At the PBEsol on HSE06 geometries level, a pair made of Mg on the Al site and Mg on the Al site in wurtzite AlN (charge -1, spin 1/2, about Cs symmetry, nucleus: Al with 4 N at 1.86 to 1.89 Å, 1.86 Å from the atom with the most spin, mean of 2 alike) (remark: the isotropic part lacks core polarization) shows an isotropic hyperfine parameter a for ²⁷Al of -18.5 MHz and a ²⁷Al anisotropic hyperfine constant b (A∥ = a + 2b) of 0.52 MHz.
At the DD-PBE0 on HSE06 geometries level, a pair made of Ga on the Al site and Hf on the Al site in theta-Al2O3 (charge 0, spin 1/2, on the Al site with 4 O at a mean 1.77 Å and the Al site with 6 O at a mean 1.93 Å, about C1 symmetry, nucleus: Al with 6 O at 1.79 to 2.01 Å, 3.06 Å from the atom with the most spin) (remark: this charge is never the stable one; the isotropic part lacks core polarization) shows an isotropic hyperfine parameter a for ²⁷Al of 60.1 MHz and a ²⁷Al anisotropic hyperfine constant b (A∥ = a + 2b) of 2.32 MHz.